Simulation summary

crystal & symmetry & case & theory & remark & result \\
\hline
Tb$_2$MgNi$_2$Cd$_2$ & Cmmm, no. 65 & - & r²SCAN & - & compression modulus 66 GPa \\
(203) Ni$_2$Se surface & P4/nmm, no. 129 & spin polarisation off & r²SCAN & perhaps lowered by a distortion & γ$_{surf}$ 0.12 J/m^2 \\
(211) ordered Ba$_{0.75}$Sr$_{0.25}$TiO$_3$ surface & I4mm, no. 107 & - & r²SCAN & - & γ$_{surf}$ 1.03 J/m^2 \\
Er$_2$TeSe$_2$ & Immm, no. 71 & - & r2SCAN+rVV10 & 4f moments left out & net magnetization 0.00 Bohr magnetons per atom \\
LaAsO$_3$ & P2$_1$/m, no. 11 & - & r²SCAN & - & density 6.13 g/cm3; signed distance to the hull of all other phases (positive above) -34 meV per atom; E$_{coh}$ 5.73 eV per atom \\
Ta2Mo2C3 & C2/m & dilute Cu solute & r²SCAN & - & solution energy of Cu relative to its pure element 1.96 eV; enthalpy of dissolution per Cu atom at saturation 1.96 eV; ΔV per Cu atom -0.7 Å³; change in heat of solution ΔH$_{sol}$ on going from the elemental reference to saturation 0.00 eV \\
GdFeO3-type TbGaO$_3$ & - & spin polarisation off & r2SCAN+rVV10 & - & enthalpy of formation -3.08 eV per atom \\
ordered Sr$_{0.5}$Ca$_{0.5}$Al$_2$O$_4$ & Imm2, no. 44 & - & HSE & - & theoretical VBM–CBM gap 6.04 eV \\
(10$\bar{1}$2) SrGaGe$_2$ surface & P$\bar{3}$m1, no. 164 & - & RPBE & - & adsorption energy of intact N$_2$ (RPBE) -0.10 eV \\
ZrTa$_2$N & P4/nmm, no. 129 & iron dissolved at low concentration & r²SCAN & - & solution energy of Fe relative to its pure element 0.67 eV; enthalpy of dissolution per Fe atom at saturation 0.86 eV; ΔV per Fe atom -5.8 Å³ \\
CuGa$_3$As$_2$Te$_2$ & P$\bar{4}$m2, no. 115 & - & the study of doping limits (r2SCAN+rVV10, against HSE06's band edges) & - & n-type Fermi-level pinning position below the conduction band edge 0.41 eV; Fermi-level limit for hole doping, measured upward from the top of the valence band -0.41 eV \\
Ag2CuPS4 & I-4 & interstitial Na & r2SCAN, against HSE06's band edges & - & donor ionization energy 0.46 eV; acceptor level above the VBM 1.87 eV; depth of the defect's deepest level from the nearer band edge 0.46 eV \\